{"compound": "Zn₃PtSc₃Si₂", "space_group": "P6̄2m", "method": "BEEF-vdW", "density of states within about 0.2 eV of the Fermi energy [states/eV per atom]": 0.401}